Relaxed structures from a DFT study of the reaction GeH3SiH3(g) + H* → GeH3* + SiH4(g) (exchange with a surface group; the molecule's Ge atom gives one of its own H atoms to the leaving group, and takes the surface's) at a surface Ge atom next to Si on H-covered Si(001)-2×1

They can include metastable forms, forms that only their symmetry keeps from distorting, and reference structures, such as a clean host or a free molecule. Many lattices were held, and may come from another functional. Learned potentials proposed many of the starting structures, and made any amorphous part.

A slab (2 Ge, 54 H and 112 Si atoms), relaxed in r2SCAN+rVV10 with the first 64 atoms held:
168
Lattice="15.3748 0 0 0 15.3748 0 0 0 27.5" pbc="T T F"
H 1.922 0.789 6
H 5.766 0.789 6
H 9.609 0.789 6
H 13.453 0.789 6
H 1.922 3.055 6
H 5.766 3.055 6
H 9.609 3.055 6
H 13.453 3.055 6
H 1.922 4.633 6
H 5.766 4.633 6
H 9.609 4.633 6
H 13.453 4.633 6
H 1.922 6.899 6
H 5.766 6.899 6
H 9.609 6.899 6
H 13.453 6.899 6
H 1.922 8.476 6
H 5.766 8.476 6
H 9.609 8.476 6
H 13.453 8.476 6
H 1.922 10.742 6
H 5.766 10.742 6
H 9.609 10.742 6
H 13.453 10.742 6
H 1.922 12.32 6
H 5.766 12.32 6
H 9.609 12.32 6
H 13.453 12.32 6
H 1.922 14.586 6
H 5.766 14.586 6
H 9.609 14.586 6
H 13.453 14.586 6
Si 1.922 1.922 6.968
Si 5.766 1.922 6.968
Si 9.609 1.922 6.968
Si 13.453 1.922 6.968
Si 1.922 5.766 6.968
Si 5.766 5.766 6.968
Si 9.609 5.766 6.968
Si 13.453 5.766 6.968
Si 1.922 9.609 6.968
Si 5.766 9.609 6.968
Si 9.609 9.609 6.968
Si 13.453 9.609 6.968
Si 1.922 13.453 6.968
Si 5.766 13.453 6.968
Si 9.609 13.453 6.968
Si 13.453 13.453 6.968
Si 0 1.922 8.327
Si 3.844 1.922 8.327
Si 7.687 1.922 8.327
Si 11.531 1.922 8.327
Si 0 5.766 8.327
Si 3.844 5.766 8.327
Si 7.687 5.766 8.327
Si 11.531 5.766 8.327
Si 0 9.609 8.327
Si 3.844 9.609 8.327
Si 7.687 9.609 8.327
Si 11.531 9.609 8.327
Si 0 13.453 8.327
Si 3.844 13.453 8.327
Si 7.687 13.453 8.327
Si 11.531 13.453 8.327
Si 3.877 0 9.683
Si 7.654 0 9.683
Si 11.563 0 9.681
Si 15.343 0 9.682
Si 3.877 3.843 9.683
Si 7.655 3.844 9.685
Si 11.563 3.843 9.681
Si 15.344 3.843 9.682
Si 3.877 7.687 9.684
Si 7.654 7.688 9.684
Si 11.56 7.688 9.684
Si 15.341 7.688 9.682
Si 3.877 11.531 9.682
Si 7.656 11.531 9.684
Si 11.564 11.532 9.681
Si 15.343 11.531 9.682
Si 1.923 0.001 10.955
Si 9.609 0.001 10.954
Si 1.923 3.843 10.956
Si 9.611 3.845 10.957
Si 1.922 7.689 10.954
Si 9.606 7.689 10.96
Si 1.923 11.531 10.954
Si 9.612 11.53 10.955
Si 5.765 0.002 11.125
Si 13.453 -0.001 11.12
Si 5.765 3.842 11.125
Si 13.453 3.842 11.119
Si 5.766 7.687 11.126
Si 13.451 7.69 11.12
Si 5.765 11.531 11.123
Si 13.454 11.533 11.12
Si 1.924 1.922 12.272
Si 9.608 1.922 12.27
Si 1.921 5.767 12.267
Si 9.608 5.766 12.273
Si 1.922 9.61 12.269
Si 9.607 9.611 12.276
Si 1.921 13.453 12.268
Si 9.61 13.453 12.266
Si 5.765 1.923 12.531
Si 13.453 1.919 12.518
Si 5.763 5.763 12.527
Si 13.452 5.766 12.514
Si 5.764 9.611 12.527
Si 13.451 9.613 12.521
Si 5.765 13.454 12.523
Si 13.452 13.453 12.522
Si 0.106 1.919 13.757
Si 3.733 1.923 13.773
Si 7.798 1.918 13.769
Si 11.424 1.919 13.757
Si 7.796 5.749 13.761
Si 0.104 5.769 13.753
Si 3.73 5.768 13.764
Si 11.427 5.766 13.758
Si 0.107 9.611 13.758
Si 3.733 9.61 13.765
Si 7.794 9.629 13.765
Si 11.424 9.614 13.765
Si 0.109 13.453 13.76
Si 3.733 13.454 13.761
Si 7.798 13.459 13.758
Si 11.422 13.453 13.761
Si 0.715 0 14.979
Si 10.815 0 14.978
Si 0.702 3.846 14.97
Si 3.104 3.849 14.975
Si 8.423 3.838 14.976
Si 10.826 3.843 14.974
Si 0.71 7.688 14.975
Si 3.117 7.688 14.981
Ge 8.397 7.688 15.041
Si 10.847 7.687 14.983
Si 0.716 11.532 14.978
Si 3.124 11.533 14.98
Si 8.403 11.545 14.984
Si 10.812 11.535 14.985
Si 3.122 15.372 14.983
Si 8.409 15.373 14.981
H 5.755 2.114 16.319
H 0.179 0 16.372
H 11.351 0.001 16.372
H 0.17 3.846 16.365
H 11.358 3.841 16.369
H 3.601 3.868 16.381
H 7.926 3.853 16.382
H 0.172 7.686 16.367
H 3.637 7.685 16.38
H 11.39 7.686 16.374
H 0.181 11.532 16.371
H 3.655 11.537 16.375
H 11.348 11.538 16.378
H 7.864 11.552 16.376
H 3.65 15.361 16.379
H 7.878 15.36 16.376
Ge 7.608 7.661 17.324
H 6.084 7.759 17.379
Si 5.759 2.504 17.751
H 5.786 3.981 17.864
H 8.047 6.365 18.005
H 8.209 8.842 18.084
H 6.96 1.936 18.407
H 4.536 1.98 18.402

A slab (2 Ge, 54 H and 112 Si atoms), relaxed in r2SCAN+rVV10 with the first 64 atoms held:
168
Lattice="15.3748 0 0 0 15.3748 0 0 0 27.5" pbc="T T F"
H 1.922 0.789 6
H 5.766 0.789 6
H 9.609 0.789 6
H 13.453 0.789 6
H 1.922 3.055 6
H 5.766 3.055 6
H 9.609 3.055 6
H 13.453 3.055 6
H 1.922 4.633 6
H 5.766 4.633 6
H 9.609 4.633 6
H 13.453 4.633 6
H 1.922 6.899 6
H 5.766 6.899 6
H 9.609 6.899 6
H 13.453 6.899 6
H 1.922 8.476 6
H 5.766 8.476 6
H 9.609 8.476 6
H 13.453 8.476 6
H 1.922 10.742 6
H 5.766 10.742 6
H 9.609 10.742 6
H 13.453 10.742 6
H 1.922 12.32 6
H 5.766 12.32 6
H 9.609 12.32 6
H 13.453 12.32 6
H 1.922 14.586 6
H 5.766 14.586 6
H 9.609 14.586 6
H 13.453 14.586 6
Si 1.922 1.922 6.968
Si 5.766 1.922 6.968
Si 9.609 1.922 6.968
Si 13.453 1.922 6.968
Si 1.922 5.766 6.968
Si 5.766 5.766 6.968
Si 9.609 5.766 6.968
Si 13.453 5.766 6.968
Si 1.922 9.609 6.968
Si 5.766 9.609 6.968
Si 9.609 9.609 6.968
Si 13.453 9.609 6.968
Si 1.922 13.453 6.968
Si 5.766 13.453 6.968
Si 9.609 13.453 6.968
Si 13.453 13.453 6.968
Si 0 1.922 8.327
Si 3.844 1.922 8.327
Si 7.687 1.922 8.327
Si 11.531 1.922 8.327
Si 0 5.766 8.327
Si 3.844 5.766 8.327
Si 7.687 5.766 8.327
Si 11.531 5.766 8.327
Si 0 9.609 8.327
Si 3.844 9.609 8.327
Si 7.687 9.609 8.327
Si 11.531 9.609 8.327
Si 0 13.453 8.327
Si 3.844 13.453 8.327
Si 7.687 13.453 8.327
Si 11.531 13.453 8.327
Si 3.876 0 9.683
Si 7.654 0 9.683
Si 11.564 0 9.682
Si 15.342 0 9.682
Si 3.877 3.844 9.683
Si 7.654 3.844 9.685
Si 11.563 3.843 9.68
Si 15.344 3.843 9.68
Si 3.878 7.687 9.685
Si 7.654 7.687 9.685
Si 11.56 7.687 9.684
Si 15.343 7.687 9.683
Si 3.878 11.531 9.682
Si 7.654 11.53 9.684
Si 11.563 11.532 9.679
Si 15.344 11.532 9.68
Si 1.922 0 10.955
Si 9.61 -0.001 10.954
Si 1.923 3.843 10.954
Si 9.61 3.843 10.956
Si 1.922 7.687 10.957
Si 9.606 7.686 10.96
Si 1.923 11.532 10.953
Si 9.611 11.531 10.953
Si 5.765 0 11.124
Si 13.453 0 11.121
Si 5.765 3.845 11.126
Si 13.454 3.838 11.114
Si 5.766 7.687 11.13
Si 13.452 7.687 11.12
Si 5.765 11.529 11.126
Si 13.454 11.537 11.113
Si 1.921 1.922 12.268
Si 9.609 1.92 12.268
Si 1.923 5.764 12.269
Si 9.607 5.762 12.274
Si 1.923 9.611 12.269
Si 9.608 9.612 12.27
Si 1.921 13.453 12.268
Si 9.609 13.452 12.267
Si 5.764 1.922 12.526
Si 13.452 1.92 12.521
Si 5.763 5.765 12.534
Si 13.453 5.757 12.509
Si 5.762 9.608 12.533
Si 13.453 9.618 12.509
Si 5.765 13.453 12.525
Si 13.453 13.454 12.521
Si 0.108 1.92 13.759
Si 3.732 1.922 13.763
Si 7.798 1.916 13.761
Si 11.422 1.92 13.76
Si 7.796 5.74 13.77
Si 0.101 5.758 13.75
Si 3.729 5.763 13.773
Si 11.432 5.755 13.754
Si 0.102 9.617 13.751
Si 3.729 9.611 13.773
Si 7.797 9.634 13.765
Si 11.431 9.619 13.751
Si 0.108 13.453 13.76
Si 3.732 13.452 13.762
Si 7.798 13.457 13.761
Si 11.422 13.453 13.76
Si 0.716 -0.001 14.979
Si 3.124 -0.001 14.98
Si 8.407 -0.001 14.98
Si 10.814 -0.001 14.979
Si 0.712 3.842 14.977
Si 3.119 3.84 14.986
Si 8.41 3.827 14.987
Si 10.817 3.839 14.981
Si 0.685 7.687 14.961
Si 3.083 7.687 14.967
Ge 8.445 7.689 15
Si 10.882 7.688 14.968
Si 0.713 11.532 14.979
Si 3.12 11.534 14.986
Si 8.409 11.544 14.986
Si 10.816 11.533 14.98
H 11.349 0 16.372
H 0.173 3.845 16.369
H 3.646 3.833 16.382
H 7.881 3.82 16.382
H 11.353 3.84 16.373
H 5.764 5.887 16.36
H 0.158 7.686 16.358
H 3.551 7.684 16.385
H 11.416 7.692 16.361
H 5.751 9.33 16.355
H 0.175 11.53 16.371
H 3.65 11.542 16.381
H 7.876 11.545 16.38
H 11.353 11.531 16.373
H 0.181 15.373 16.372
H 3.657 15.373 16.375
H 7.872 15.372 16.373
H 7.961 7.696 16.46
Ge 5.755 6.451 17.783
Si 5.713 8.827 17.753
H 4.471 9.326 18.397
H 4.524 5.888 18.495
H 7.003 5.927 18.495
H 6.885 9.374 18.481

A slab (2 Ge, 54 H and 112 Si atoms), relaxed in r2SCAN+rVV10 with the first 64 atoms held:
168
Lattice="15.3748 0 0 0 15.3748 0 0 0 27.5" pbc="T T F"
H 1.922 0.789 6
H 5.766 0.789 6
H 9.609 0.789 6
H 13.453 0.789 6
H 1.922 3.055 6
H 5.766 3.055 6
H 9.609 3.055 6
H 13.453 3.055 6
H 1.922 4.633 6
H 5.766 4.633 6
H 9.609 4.633 6
H 13.453 4.633 6
H 1.922 6.899 6
H 5.766 6.899 6
H 9.609 6.899 6
H 13.453 6.899 6
H 1.922 8.476 6
H 5.766 8.476 6
H 9.609 8.476 6
H 13.453 8.476 6
H 1.922 10.742 6
H 5.766 10.742 6
H 9.609 10.742 6
H 13.453 10.742 6
H 1.922 12.32 6
H 5.766 12.32 6
H 9.609 12.32 6
H 13.453 12.32 6
H 1.922 14.586 6
H 5.766 14.586 6
H 9.609 14.586 6
H 13.453 14.586 6
Si 1.922 1.922 6.968
Si 5.766 1.922 6.968
Si 9.609 1.922 6.968
Si 13.453 1.922 6.968
Si 1.922 5.766 6.968
Si 5.766 5.766 6.968
Si 9.609 5.766 6.968
Si 13.453 5.766 6.968
Si 1.922 9.609 6.968
Si 5.766 9.609 6.968
Si 9.609 9.609 6.968
Si 13.453 9.609 6.968
Si 1.922 13.453 6.968
Si 5.766 13.453 6.968
Si 9.609 13.453 6.968
Si 13.453 13.453 6.968
Si 0 1.922 8.327
Si 3.844 1.922 8.327
Si 7.687 1.922 8.327
Si 11.531 1.922 8.327
Si 0 5.766 8.327
Si 3.844 5.766 8.327
Si 7.687 5.766 8.327
Si 11.531 5.766 8.327
Si 0 9.609 8.327
Si 3.844 9.609 8.327
Si 7.687 9.609 8.327
Si 11.531 9.609 8.327
Si 0 13.453 8.327
Si 3.844 13.453 8.327
Si 7.687 13.453 8.327
Si 11.531 13.453 8.327
Si 3.876 0 9.681
Si 7.654 0 9.682
Si 11.566 -0.001 9.68
Si 15.342 0 9.682
Si 3.876 3.844 9.682
Si 7.655 3.844 9.684
Si 11.564 3.844 9.683
Si 15.343 3.844 9.683
Si 3.876 7.687 9.684
Si 7.654 7.687 9.684
Si 11.562 7.686 9.685
Si 15.342 7.687 9.684
Si 3.876 11.532 9.681
Si 7.655 11.531 9.682
Si 11.566 11.532 9.68
Si 15.343 11.531 9.682
Si 9.612 15.372 10.949
Si 1.922 0 10.955
Si 1.923 3.844 10.956
Si 9.611 3.846 10.957
Si 1.922 7.686 10.957
Si 9.607 7.684 10.96
Si 1.922 11.531 10.955
Si 9.613 11.533 10.95
Si 5.764 -0.001 11.12
Si 13.453 0 11.122
Si 5.764 3.844 11.123
Si 13.453 3.843 11.122
Si 5.766 7.686 11.126
Si 13.452 7.687 11.124
Si 5.764 11.533 11.12
Si 13.454 11.533 11.12
Si 1.922 1.922 12.268
Si 9.614 1.918 12.26
Si 1.923 5.765 12.273
Si 9.605 5.764 12.282
Si 1.922 9.609 12.269
Si 9.612 9.613 12.264
Si 1.922 13.453 12.269
Si 9.61 13.453 12.266
Si 5.762 1.92 12.519
Si 13.453 1.921 12.522
Si 5.761 5.763 12.53
Si 13.451 5.763 12.524
Si 5.76 9.612 12.52
Si 13.454 9.612 12.52
Si 5.765 13.453 12.522
Si 13.453 13.453 12.523
Si 7.799 1.91 13.744
Si 7.794 9.638 13.743
Si 0.109 1.921 13.76
Si 3.733 1.921 13.762
Si 11.421 1.92 13.76
Si 7.788 5.742 13.772
Si 0.108 5.764 13.762
Si 3.733 5.764 13.772
Si 11.424 5.761 13.77
Si 0.108 9.61 13.76
Si 3.732 9.609 13.764
Si 11.425 9.614 13.76
Si 0.11 13.453 13.761
Si 3.734 13.453 13.762
Si 7.797 13.458 13.757
Si 11.421 13.453 13.76
Si 0.718 0 14.979
Si 3.125 -0.001 14.98
Si 8.406 0.001 14.975
Si 10.813 -0.001 14.978
Si 0.715 3.842 14.979
Si 3.122 3.84 14.985
Si 8.404 3.818 14.971
Si 10.811 3.836 14.986
Si 0.712 7.688 14.978
Si 3.118 7.689 14.983
Ge 8.406 7.7 15.001
Si 10.85 7.691 14.987
Si 0.718 11.531 14.98
Si 3.125 11.531 14.981
Si 8.404 11.542 14.977
Si 10.812 11.533 14.98
H 0.183 0 16.373
H 3.659 0 16.374
H 7.865 0.005 16.367
H 11.347 0 16.372
H 0.176 3.839 16.371
H 3.65 3.832 16.38
H 7.853 3.768 16.356
H 11.341 3.829 16.381
H 0.178 7.688 16.372
H 3.638 7.696 16.382
H 11.384 7.697 16.38
H 7.861 7.754 16.437
H 0.183 11.53 16.373
H 3.659 11.532 16.375
H 7.863 11.534 16.368
H 11.345 11.534 16.374
H 5.86 5.726 16.507
H 9.265 5.8 17.768
Si 6.018 6.079 17.942
H 5.832 7.541 18.105
H 4.968 5.376 18.723
Ge 8.152 5.45 18.754
H 8.22 3.949 19.026
H 8.437 6.183 20.066

A slab (2 Ge, 54 H and 112 Si atoms), relaxed in r2SCAN+rVV10 with the first 64 atoms held:
168
Lattice="15.3748 0 0 0 15.3748 0 0 0 27.5" pbc="T T F"
H 1.922 0.789 6
H 5.766 0.789 6
H 9.609 0.789 6
H 13.453 0.789 6
H 1.922 3.055 6
H 5.766 3.055 6
H 9.609 3.055 6
H 13.453 3.055 6
H 1.922 4.633 6
H 5.766 4.633 6
H 9.609 4.633 6
H 13.453 4.633 6
H 1.922 6.899 6
H 5.766 6.899 6
H 9.609 6.899 6
H 13.453 6.899 6
H 1.922 8.476 6
H 5.766 8.476 6
H 9.609 8.476 6
H 13.453 8.476 6
H 1.922 10.742 6
H 5.766 10.742 6
H 9.609 10.742 6
H 13.453 10.742 6
H 1.922 12.32 6
H 5.766 12.32 6
H 9.609 12.32 6
H 13.453 12.32 6
H 1.922 14.586 6
H 5.766 14.586 6
H 9.609 14.586 6
H 13.453 14.586 6
Si 1.922 1.922 6.968
Si 5.766 1.922 6.968
Si 9.609 1.922 6.968
Si 13.453 1.922 6.968
Si 1.922 5.766 6.968
Si 5.766 5.766 6.968
Si 9.609 5.766 6.968
Si 13.453 5.766 6.968
Si 1.922 9.609 6.968
Si 5.766 9.609 6.968
Si 9.609 9.609 6.968
Si 13.453 9.609 6.968
Si 1.922 13.453 6.968
Si 5.766 13.453 6.968
Si 9.609 13.453 6.968
Si 13.453 13.453 6.968
Si 0 1.922 8.327
Si 3.844 1.922 8.327
Si 7.687 1.922 8.327
Si 11.531 1.922 8.327
Si 0 5.766 8.327
Si 3.844 5.766 8.327
Si 7.687 5.766 8.327
Si 11.531 5.766 8.327
Si 0 9.609 8.327
Si 3.844 9.609 8.327
Si 7.687 9.609 8.327
Si 11.531 9.609 8.327
Si 0 13.453 8.327
Si 3.844 13.453 8.327
Si 7.687 13.453 8.327
Si 11.531 13.453 8.327
Si 3.876 0 9.681
Si 7.654 0 9.682
Si 11.566 -0.001 9.68
Si 15.343 0 9.682
Si 3.876 3.844 9.682
Si 7.655 3.844 9.684
Si 11.564 3.844 9.683
Si 15.343 3.844 9.683
Si 3.876 7.687 9.684
Si 7.654 7.687 9.684
Si 11.561 7.686 9.685
Si 15.342 7.687 9.684
Si 3.876 11.532 9.681
Si 7.655 11.531 9.682
Si 11.566 11.532 9.68
Si 15.343 11.531 9.682
Si 9.612 15.372 10.949
Si 1.922 0 10.955
Si 1.922 3.844 10.956
Si 9.611 3.846 10.957
Si 1.922 7.686 10.957
Si 9.607 7.685 10.96
Si 1.922 11.531 10.955
Si 9.613 11.532 10.951
Si 5.764 -0.001 11.12
Si 13.453 0 11.122
Si 5.764 3.844 11.123
Si 13.453 3.843 11.122
Si 5.766 7.686 11.126
Si 13.452 7.687 11.124
Si 5.764 11.533 11.12
Si 13.454 11.532 11.12
Si 1.922 1.921 12.268
Si 9.614 1.918 12.26
Si 1.923 5.765 12.272
Si 9.605 5.764 12.282
Si 1.922 9.609 12.269
Si 9.612 9.613 12.265
Si 1.922 13.453 12.268
Si 9.61 13.453 12.266
Si 5.763 1.92 12.52
Si 13.453 1.921 12.522
Si 5.761 5.763 12.529
Si 13.451 5.763 12.524
Si 5.76 9.613 12.52
Si 13.454 9.612 12.52
Si 5.765 13.453 12.522
Si 13.453 13.453 12.522
Si 7.799 1.91 13.744
Si 7.794 9.638 13.743
Si 0.109 1.92 13.76
Si 3.733 1.921 13.762
Si 11.422 1.92 13.759
Si 7.787 5.741 13.772
Si 0.108 5.764 13.762
Si 3.732 5.764 13.771
Si 11.423 5.761 13.77
Si 0.109 9.61 13.76
Si 3.732 9.609 13.764
Si 11.425 9.613 13.76
Si 0.11 13.453 13.761
Si 3.734 13.453 13.762
Si 7.797 13.458 13.758
Si 11.421 13.453 13.759
Si 0.717 0 14.979
Si 3.125 -0.001 14.98
Si 8.406 0.001 14.976
Si 10.813 -0.001 14.978
Si 0.714 3.841 14.979
Si 3.122 3.84 14.984
Si 8.405 3.817 14.97
Si 10.812 3.836 14.984
Si 0.713 7.688 14.978
Si 3.119 7.688 14.982
Ge 8.405 7.7 15.002
Si 10.849 7.691 14.988
Si 0.717 11.531 14.979
Si 3.124 11.532 14.981
Si 8.405 11.542 14.977
Si 10.812 11.533 14.979
H 0.183 -0.001 16.373
H 3.659 -0.001 16.374
H 7.866 0.006 16.368
H 11.348 -0.002 16.371
H 0.175 3.839 16.371
H 3.65 3.832 16.38
H 7.857 3.766 16.356
H 11.342 3.828 16.38
H 0.179 7.689 16.372
H 3.64 7.695 16.381
H 11.384 7.696 16.381
H 7.858 7.755 16.438
H 0.183 11.531 16.373
H 3.658 11.533 16.375
H 7.867 11.535 16.369
H 11.345 11.535 16.373
H 5.896 5.715 16.489
H 9.292 5.801 17.758
Si 6.04 6.034 17.933
H 5.817 7.488 18.13
H 5.002 5.287 18.689
Ge 8.184 5.44 18.747
H 8.276 3.942 19.027
H 8.459 6.184 20.054

A slab (2 Ge, 50 H and 111 Si atoms), relaxed in r2SCAN+rVV10 with the first 64 atoms held:
163
Lattice="15.3748 0 0 0 15.3748 0 0 0 27.5" pbc="T T F"
H 1.922 0.789 6
H 5.766 0.789 6
H 9.609 0.789 6
H 13.453 0.789 6
H 1.922 3.055 6
H 5.766 3.055 6
H 9.609 3.055 6
H 13.453 3.055 6
H 1.922 4.633 6
H 5.766 4.633 6
H 9.609 4.633 6
H 13.453 4.633 6
H 1.922 6.899 6
H 5.766 6.899 6
H 9.609 6.899 6
H 13.453 6.899 6
H 1.922 8.476 6
H 5.766 8.476 6
H 9.609 8.476 6
H 13.453 8.476 6
H 1.922 10.742 6
H 5.766 10.742 6
H 9.609 10.742 6
H 13.453 10.742 6
H 1.922 12.32 6
H 5.766 12.32 6
H 9.609 12.32 6
H 13.453 12.32 6
H 1.922 14.586 6
H 5.766 14.586 6
H 9.609 14.586 6
H 13.453 14.586 6
Si 1.922 1.922 6.968
Si 5.766 1.922 6.968
Si 9.609 1.922 6.968
Si 13.453 1.922 6.968
Si 1.922 5.766 6.968
Si 5.766 5.766 6.968
Si 9.609 5.766 6.968
Si 13.453 5.766 6.968
Si 1.922 9.609 6.968
Si 5.766 9.609 6.968
Si 9.609 9.609 6.968
Si 13.453 9.609 6.968
Si 1.922 13.453 6.968
Si 5.766 13.453 6.968
Si 9.609 13.453 6.968
Si 13.453 13.453 6.968
Si 0 1.922 8.327
Si 3.844 1.922 8.327
Si 7.687 1.922 8.327
Si 11.531 1.922 8.327
Si 0 5.766 8.327
Si 3.844 5.766 8.327
Si 7.687 5.766 8.327
Si 11.531 5.766 8.327
Si 0 9.609 8.327
Si 3.844 9.609 8.327
Si 7.687 9.609 8.327
Si 11.531 9.609 8.327
Si 0 13.453 8.327
Si 3.844 13.453 8.327
Si 7.687 13.453 8.327
Si 11.531 13.453 8.327
Si 3.876 0 9.682
Si 7.655 0 9.682
Si 11.565 0 9.682
Si 15.342 0 9.683
Si 3.877 3.844 9.682
Si 7.656 3.844 9.684
Si 11.564 3.843 9.682
Si 15.343 3.843 9.682
Si 3.877 7.687 9.684
Si 7.654 7.687 9.683
Si 11.562 7.687 9.684
Si 15.341 7.687 9.683
Si 3.877 11.531 9.682
Si 7.656 11.531 9.684
Si 11.564 11.531 9.681
Si 15.343 11.531 9.682
Si 1.922 0 10.955
Si 9.61 0 10.953
Si 1.923 3.844 10.954
Si 9.611 3.844 10.956
Si 1.921 7.687 10.955
Si 9.607 7.687 10.959
Si 1.922 11.531 10.954
Si 9.611 11.53 10.955
Si 5.765 0 11.122
Si 13.453 0 11.123
Si 5.766 3.843 11.122
Si 13.453 3.842 11.121
Si 5.766 7.687 11.125
Si 13.451 7.687 11.124
Si 5.766 11.531 11.122
Si 13.453 11.532 11.12
Si 1.922 1.922 12.268
Si 9.61 1.921 12.268
Si 1.921 5.765 12.268
Si 9.607 5.765 12.273
Si 1.921 9.609 12.268
Si 9.607 9.609 12.272
Si 1.922 13.452 12.268
Si 9.61 13.453 12.267
Si 5.765 1.921 12.523
Si 13.453 1.921 12.523
Si 5.764 5.764 12.525
Si 13.451 5.762 12.521
Si 5.763 9.61 12.525
Si 13.452 9.612 12.521
Si 5.765 13.453 12.522
Si 13.452 13.452 12.523
Si 0.11 1.921 13.761
Si 3.733 1.921 13.761
Si 7.796 1.916 13.759
Si 11.421 1.921 13.762
Si 7.794 5.747 13.761
Si 0.107 5.763 13.759
Si 3.732 5.765 13.763
Si 11.423 5.761 13.764
Si 0.107 9.61 13.759
Si 3.732 9.608 13.764
Si 7.794 9.627 13.76
Si 11.422 9.613 13.762
Si 0.109 13.452 13.761
Si 3.734 13.452 13.762
Si 7.797 13.457 13.758
Si 11.421 13.452 13.761
Si 0.718 -0.001 14.979
Si 3.125 -0.001 14.979
Si 8.405 -0.001 14.979
Si 10.813 -0.001 14.979
Si 0.718 3.843 14.979
Si 3.125 3.843 14.98
Si 8.402 3.831 14.981
Si 10.81 3.84 14.982
Si 0.712 7.686 14.975
Si 3.119 7.687 14.98
Ge 8.395 7.688 15.039
Si 10.845 7.687 14.982
Si 0.717 11.53 14.979
Si 3.124 11.531 14.98
Si 8.402 11.542 14.98
Si 10.81 11.533 14.982
H 0.183 0 16.373
H 3.659 -0.001 16.373
H 11.347 0 16.373
H 0.182 3.843 16.372
H 3.66 3.844 16.374
H 7.865 3.827 16.374
H 11.345 3.84 16.376
H 0.178 7.686 16.369
H 3.64 7.686 16.378
H 11.388 7.688 16.373
H 0.181 11.53 16.372
H 3.659 11.531 16.374
H 7.863 11.544 16.372
H 11.345 11.533 16.375
H 7.869 15.372 16.371
Ge 7.593 7.683 17.318
H 6.068 7.774 17.35
H 8.028 6.393 18.013
H 8.177 8.873 18.077
